{"compound": "Ca3Ga4Al2", "space_group": "C2/m", "method": "PBEsol+D3(BJ)", "near-Fermi-level density of states (DOS, window half-width ≈ 0.2 eV) [states/eV per atom]": 0.392}
{"compound": "LuZn2 (110)", "space_group": "Imma", "system": "film 7.3 angstroms in thickness", "method": "DFT (PBEsol)", "near-Fermi-level density of states (DOS, window half-width ≈ 0.2 eV) [states/eV per atom]": 0.610}
{"compound": "Hf2ZrNi (110)", "space_group": "P4/mmm", "system": "film 11.2 angstroms in thickness", "method": "DFT (PBEsol)", "near-Fermi-level density of states (DOS, window half-width ≈ 0.2 eV) [states/eV per atom]": 0.937}
{"compound": "Fe4Al3Si", "space_group": "P4/mmm", "method": "TM", "near-Fermi-level density of states (DOS, window half-width ≈ 0.2 eV) [states/eV per atom]": 0.908, "spin polarisation of the electronic states near the Fermi level [%]": -60.52, "maximum site-projected spin moment [μ_B]": 0.708}
{"compound": "Mg4AgIn5", "system": "(110) film, about 9 Å thick", "method": "TM", "remark": "doubtful", "near-Fermi-level density of states (DOS, window half-width ≈ 0.2 eV) [states/eV per atom]": 0.502}
{"compound": "CaPtPdGa2", "space_group": "P4/nmm", "method": "v2-sregTM", "near-Fermi-level density of states (DOS, window half-width ≈ 0.2 eV) [states/eV per atom]": 0.466}
{"compound": "MgYPd2 (110)", "space_group": "P4/mmm", "system": "film 7.1 angstroms in thickness", "method": "hybrid DFT (HSE06)", "near-Fermi-level density of states (DOS, window half-width ≈ 0.2 eV) [states/eV per atom]": 0.374}
{"compound": "Nb2O2F3 (001)", "space_group": "C2/c", "system": "film 5.4 angstroms in thickness", "method": "DFT (PBEsol)", "near-Fermi-level density of states (DOS, window half-width ≈ 0.2 eV) [states/eV per atom]": 0.361}